Calculated properties

compound & symmetry & method & energy relative to the P42/mnm structure [meV/atom] \\
\hline
CO₂ (carbon dioxide) & Pbcn & HSE06+D3 & 4.77 \\